First-principles data

When CoIr3Si4 (space group Pm, monoclinic) is calculated with DFT-PBEsol, the Ir-site bond length averaged over the 10 nearest neighbours is 2.631 Å.
When Ir4GeSi3 (space group Pm) is calculated with DFT-PBE, the Ir-site bond length averaged over the 10 nearest neighbours is 2.690 Å.
When PtIr3Ge4 (space group Pm, monoclinic) is calculated with DFT-PBEsol, the Ir-site bond length averaged over the 10 nearest neighbours is 2.705 Å.
When PtIr3GeSi3 (space group Pm, monoclinic) is calculated with DFT-PBEsol, the Ir-site bond length averaged over the 10 nearest neighbours is 2.656 Å.
We ran DFT-PBEsol on Ir2PdNiSi4 (space group Pm, monoclinic) and found that its Ir-site bond length averaged over the 10 nearest neighbours is 2.605 Å.
When CoIr2NiSi4 (space group Pm) is calculated with DFT-PBE, the Ir-site bond length averaged over the 10 nearest neighbours is 2.605 Å.
We ran DFT-PBE on TiPt2IrSi4 (space group Pm, monoclinic) and found that its Ir-site bond length averaged over the 10 nearest neighbours is 2.659 Å.
When Ir3NiSi4 (space group Pm, monoclinic) is calculated with DFT-PBEsol, the Ir-site bond length averaged over the 10 nearest neighbours is 2.610 Å.
We ran DFT-PBEsol on IrNi3GeSi3 (space group Pm, monoclinic) and found that its Ir-site bond length averaged over the 10 nearest neighbours is 2.559 Å.
We ran DFT-PBE on Pt2CoIrSi4 (space group Pm) and found that its Ir-site bond length averaged over the 10 nearest neighbours is 2.658 Å.